DFT results

Task: estimate the r2SCAN+rVV10 result for polar orthorhombic (Pca21) ZrO2 with Y on 6.25% of the cation sites and Nb on 6.25% of the cation sites ((001) film at +2% biaxial strain, one quasi-random Zr28Y2Nb2O64 cell, uniform polarization reversal through the tetragonal structure) (remark: the tetragonal structure is no minimum here, so the path may pass by others).
Answer: mean distance moved by the anions relative to the cations 0.510 Å and effective anion charge averaged over the switching path -1.89 e

Q: What does r2SCAN+rVV10 give for Hf0.5Zr0.5O2 (polar orthorhombic Pca2₁) doped with Ba on 3.12% of the cation sublattice and charge-balanced by vacancies on 1.56% of O sites (biaxially strained (+2%) (001) film, single Zr16Hf15BaO63 SQS, coherent polarization reversal by exchange of the polar and nonpolar spacer layers)?
A: The mean distance moved by the anions relative to the cations is 0.488 Å and the effective anion charge averaged over the switching path is -1.87 e.

Task: estimate the r2SCAN+rVV10 result for HfO2 (polar orthorhombic Pca2₁) doped with La on 6.25% of the cation sublattice and charge-balanced by vacancies on 1.56% of O sites ((111) film with εxx = εyy = 0% in the film plane, one Hf30La2O63 SQS supercell, homogeneous reversal via space group Pbcm, O atoms traversing the cation planes).
Answer: mean distance moved by the anions relative to the cations 0.696 Å and effective anion charge averaged over the switching path -2.04 e

Q: What does r2SCAN+rVV10 give for HfO2:Sn (Pca2₁, Sn on 6.25% of cation sites) (biaxially strained (+2%) (001) film, single Hf30Sn2O64 SQS, coherent polarization reversal by exchange of the polar and nonpolar spacer layers)?
A: The mean distance moved by the anions relative to the cations is 0.496 Å and the effective anion charge averaged over the switching path is -1.85 e.

Task: estimate the r2SCAN+rVV10 result for wurtzite Zn0.67Mg0.33O alloyed with Sr at 16.7% of the cation sites (stress-free, one Zn24Mg16Sr8O48 SQS, homogeneous ferroelectric reversal along the path through the layered-hexagonal nonpolar reference).
Answer: mean distance moved by the anions relative to the cations 1.139 Å and effective anion charge averaged over the switching path -2.01 e